Fe3AuC2 (space group P6/mmm, No. 191)
functional: GGA-PBE
formation energy from the elements: 0.33 eV atom⁻¹

SnPtSe4, 2D sheet
functional: GGA-PBE
directionally averaged hole effective mass (harmonic mean): 0.436 m_e
average two-dimensional elastic modulus E2D: 64.08 N/m

EuIrGe (space group Pnma, No. 62)
functional: PBE+U
volume per atom: 20.5 A^3/atom

In5GaAlN7 (space group R3m, No. 160), biaxial ε∥ = +2.4%, (0001) plane
functional: GFN1-xTB (tight binding)
strain energy: 7.894 meV atom⁻¹
average in-plane normal stress (+ tensile, − compressive): 3.225 GPa